Simulation summary

We ran PET-MAD-S 1.6+D3(BJ) (machine-learned potential) on ordered In0.8Ga0.2P [I-4] and found that its atomic volume is 24 A^3/atom.
When the potassium lithium rhodium hydride K2LiRhH6 [Fm-3m] is calculated with mBEEF, the atomic volume is 12 A^3/atom.
We ran PBEsol on HgIn4P4S [R3m] and found that its atomic volume is 25 A^3/atom.
When the titanium aluminum phosphide Ti3AlP [Cmcm] is calculated with BEEF-vdW, the atomic volume is 17 A^3/atom.
We ran r²SCAN on Lu2Sc2Cu4O4Se3S [I4mm] and found that its atomic volume is 15 A^3/atom.
When Pb2SSnTe2 [P-3m1] is calculated with PBEsol, the atomic volume is 30 A^3/atom.
When Cs4SSe2Te3 [P1] is calculated with HSE06, the atomic volume is 45 A^3/atom.
We ran PBEsol on intermetallic YTi6Sn4 [R-3m] and found that its atomic volume is 19 A^3/atom.